AM05 gives monoclinic Cu2PbSeS2 [Cc] (keeping the Cu2GeSeS2 lattice) a density of states N(E) averaged over approximately EF ± 0.4 eV of 0.413 states/eV per atom. MS-B86bl gives tetragonal MnH2 [I4/mmm] (at 15 gigapascals) (remark: not the ground state) a density of states N(E) averaged over approximately EF ± 0.4 eV of 0.392 states/eV per atom and a maximum site-projected spin moment of 2.421 μ_B. TPSS predicts that r-TiAl2 has a density of states N(E) averaged over approximately EF ± 0.4 eV of 0.453 states/eV per atom. r²SCAN predicts that Y12AlSn3 [P4/mmm] (on the lattice of La12AlSn3) has a density of states N(E) averaged over approximately EF ± 0.4 eV of 1.451 states/eV per atom. OFR2 predicts that trigonal Nb3Mn5Co3Ga [P3m1] has a density of states N(E) averaged over approximately EF ± 0.4 eV of 1.200 states/eV per atom. WC predicts that orthorhombic NbNiPd [Pmmn] has a density of states N(E) averaged over approximately EF ± 0.4 eV of 0.703 states/eV per atom. GGA-PBEsol gives orthorhombic BaSrPdAg3Ga4 [I212121] (ε_[001] = +1.5%, uniaxial) a density of states N(E) averaged over approximately EF ± 0.4 eV of 0.540 states/eV per atom, an E(ε) − E(0) of 0.364 meV/atom and a uniaxial stress (tension positive) of 0.505 GPa. GGA-PBEsol gives monoclinic Si5C [P2/m] ((001) in-plane biaxial strain of -1.5%) a density of states N(E) averaged over approximately EF ± 0.4 eV of 0.145 states/eV per atom. r²SCAN gives YB12 [Fm-3m] a density of states N(E) averaged over approximately EF ± 0.4 eV of 0.073 states/eV per atom, a shear modulus (VRH average) of 215.3 GPa, an isotropic Young's modulus in the Voigt–Reuss–Hill (VRH) scheme of 488.8 GPa, an elastic stiffness c11 of 446.4 GPa, an elastic stiffness c12 of 111.7 GPa and an elastic stiffness c44 of 254.9 GPa. PBEsol+SOC gives trigonal WMo2NbSe8 [P3m1] a density of states N(E) averaged over approximately EF ± 0.4 eV of 0.256 states/eV per atom. GGA-PBEsol predicts that orthorhombic VSi2C3 [Cmc21] (Cmc21 atomic arrangement with 56% mixed pairs) has a density of states N(E) averaged over approximately EF ± 0.4 eV of 0.421 states/eV per atom, a spin polarisation near the Fermi level of 65.38 %, a maximum site-projected spin moment of 0.845 μ_B and an E_rel (reference: Cmc21 ordering, 44% unlike pairs) of 49.68 meV/atom. r2SCAN+rVV10 predicts that trigonal NbWSe2Te2 [P3m1] (under biaxial strain of +1% in the (0001) plane, other dimensions fixed) (remark: doubtful: the average over energy may be far from the value at the Fermi level itself, and can even change the other way) has a density of states N(E) averaged over approximately EF ± 0.4 eV of 0.432 states/eV per atom.